Calculated properties

crystal  method  remark  Cahill-Pohl minimum thermal conductivity at 300 K [W/(m K)]  Cahill-Pohl minimum thermal conductivity at high temperature [W/(m K)]  longitudinal speed of sound [km/s]  transverse speed of sound [km/s]
a-In26.1Sn7.9Mg5.5O60.5  r2SCAN+rVV10  a learned potential made the glass  0.91  1.0  5.05  2.51